Ba2MnS3 in Pnma was studied in r2SCAN+rVV10, where its nearest-neighbour bond length d(Mn–S) equals 2.39 Å and its nearest-neighbour bond length d(Ba–S) equals 3.09 Å. Within r2SCAN meta-GGA, sodium thiophosphate in No. 217 is found to have an elastic constant C$_{11}$ of 51.3 GPa, an elastic constant C$_{12}$ of 14.5 GPa and an elastic constant C$_{44}$ of 1.2 GPa. Within r2SCAN + spin-orbit coupling, BaSnS3 in Pnma (remark: The undoped crystal's own electrons and holes change the coefficient by 10 μV/K or more up to 10¹⁸ per cm³ at 900 K, and the second set's often at heavier doping and lower temperature too. Those values hang on the gap, and on giving electrons and holes the same relaxation time. r2SCAN usually makes a gap too narrow. HSE06 gives these bands a gap of 1.68 eV) is found to have an undoped a-axis Seebeck coefficient at 600 K of 576 uV/K, an undoped a-axis Seebeck coefficient at 900 K of 430 uV/K, an undoped b-axis Seebeck coefficient at 600 K of -622 uV/K, an undoped b-axis Seebeck coefficient at 900 K of -459 uV/K, an undoped thermopower at 600 K with ∇T along c of -858 uV/K and an undoped thermopower at 900 K with ∇T along c of -569 uV/K. Within r2SCAN+U, ZrWO$_4$ in No. 141 is found to have a ΔH$_f$ of -2.87 eV atom⁻¹.